Simulation summary

r²SCAN predicts that the (100) face of B5As3Sb2 (C2, No. 5) (thickness t = 15.7 Å) has a surface energy of 1.68 J/m2.
SOGGA11 predicts that Mn2Fe3Ni5 (P2/m, No. 10) (remark: doubtful: the cells may be in different spin or electronic states, so their differences needn't come from the stated change) has a density of states within about 0.4 eV of the Fermi level of 1.262 states/eV per atom.